{"formula": "Ag1 Cs1 F5", "sg": "C2/m", "xc": "DFT (PBEsol)", "enthalpy of formation [eV per atom]": -1.6}
{"formula": "Ni2 Zn3 Zr1", "sg": "P6/mmm", "xc": "DFT (PBEsol)", "ρ_ph(300 K) in the ab plane [uOhm cm]": 42.02, "phonon contribution to the c-axis resistivity at room temperature [uOhm cm]": 17.83, "electron-phonon mass enhancement parameter λ": 0.553, "electron mean free path at room temperature [nm]": 4.639}
{"formula": "Al3 Ir2 Rh1", "sg": "Cmmm", "case": "-1% biaxial strain in the (001) plane", "xc": "DFT (r2SCAN)", "longest Ir bond length in the first coordination shell [Å]": 2.592, "(001) out-of-plane strain [%]": 0.962}
{"formula": "O6 Sc2 Sr1 Ti1", "sg": "P-3m1", "case": "on the lattice of SrSc2HfO6", "xc": "ωB97X", "computed smallest valence-to-conduction band gap at the same k-point [eV]": 8.428}
{"formula": "V3 Zn1", "sg": "Pm-3n", "xc": "DFT (PBEsol)", "enthalpy of formation [eV per atom]": 0.0}
{"formula": "Be1 Cd2 Hg1 S4", "sg": "R3m", "xc": "DFT (LDA)", "conduction-band effective mass [m₀]": 0.11}
{"formula": "Mn3 Ru1 Sn8", "sg": "P422", "xc": "DFT (PBEsol)", "average volume per atom [A^3/atom]": 19}
{"formula": "Ba1 Cs1 N3 O6", "sg": "R3", "case": "on the lattice of CsCaN3O6", "xc": "DFT (r2SCAN)", "computed smallest valence-to-conduction band gap at the same k-point [eV]": 2.625}
{"formula": "Pd3 Si2", "sg": "R-3m", "case": "-2.4% biaxial strain in the (0001) plane", "xc": "MACE-MPA-0 (machine-learned potential)", "lowest q = 0 optical phonon frequency ν_opt (minus sign if imaginary) [cm-1]": 61.18}
{"formula": "3R-WS2", "sg": "R3m", "case": "+6.75% shear strain between [11-20] and [0001]", "xc": "rVV10", "lowest q = 0 optical phonon frequency ν_opt (minus sign if imaginary) [cm-1]": 278.0}
{"formula": "Rh3 Ti1", "sg": "Pm-3m", "xc": "DFT (r2SCAN)", "remark": "without LO-TO splitting", "highest optical phonon frequency at Γ [cm-1]": 221}
{"formula": "Mg2 O3 Zn1", "sg": "P-6m2", "xc": "M06", "computed band gap [eV]": 4.4}
{"formula": "CoNiF2Br2", "sg": "Pm", "xc": "HISS", "remark": "doubtful: it includes the strain energy of another functional's geometry", "enthalpy of mixing ΔH_mix from the P21/m end members CoFBr and NiFBr [meV atom⁻¹]": 0.512}
{"formula": "As1 Ba1 Rh2", "sg": "R-3m", "xc": "hybrid DFT (HSE06)", "average volume per atom [A^3/atom]": 22}
{"formula": "Ni1 P1 Zr1", "sg": "P63/mmc", "xc": "DFT (LDA)", "average DOS within approximately ±0.2 eV of the Fermi level [states/eV per atom]": 0.567}
{"formula": "HfTiMnPt", "sg": "P4mm", "xc": "HSE03", "remark": "without LO-TO splitting", "highest optical phonon frequency at Γ [cm-1]": 330}